Calculated properties

O₁₈Tl₃TmU₅ (space group P1̄, triclinic) / r2SCAN / heat of formation -2.93 eV atom⁻¹
BaSe₃Ti (space group Cmc2₁, orthorhombic) / r2SCAN+rVV10 / heat of formation -1.78 eV atom⁻¹
OPb (space group P2₁/c, monoclinic) / r2SCAN+rVV10 / heat of formation -1.23 eV atom⁻¹ [observed: OPb (β (yellow)): formation enthalpy -51.94 kcal/mol (298 K)]
B₆Rb (space group Pm3̄m, cubic) / r2SCAN / heat of formation -0.01 eV atom⁻¹
CuLaSeTe (space group P2₁/m, monoclinic) / r2SCAN / heat of formation -1.35 eV atom⁻¹
BaTe₂ (space group I4/mcm, tetragonal) / rev-vdW-DF2 / heat of formation -1.24 eV atom⁻¹
Ca3AsN (space group P63/mmc) / r2SCAN+rVV10 / heat of formation -1.22 eV atom⁻¹
H₅Y₂ (space group P4/mmm, tetragonal) / r2SCAN / heat of formation -0.73 eV atom⁻¹
GeMgSr (space group Pnma, orthorhombic) / r2SCAN / heat of formation -0.63 eV atom⁻¹
K₂ZnMo₂O₈·2H₂O (space group P1̄, triclinic) / r2SCAN+rVV10 / heat of formation -1.84 eV atom⁻¹
Ba6N3H2I (space group P-3m1) / r2SCAN+rVV10 / heat of formation -0.91 eV atom⁻¹
Li2CdSnS4 (space group I-42m) / r2SCAN / heat of formation -1.01 eV atom⁻¹
Na2TeI2Cl4 (space group Pnnm) / r2SCAN+rVV10 / heat of formation -1.11 eV atom⁻¹
Cu₃Li₈N₅Sr₂ (space group Cmmm, orthorhombic) / r2SCAN / heat of formation -0.45 eV atom⁻¹
AgGeLi₂ (space group R3̄m, rhombohedral) / r2SCAN+rVV10 / heat of formation -0.32 eV atom⁻¹
As₂FeMnNa (space group I4̄m2, tetragonal) / r2SCAN / heat of formation -0.41 eV atom⁻¹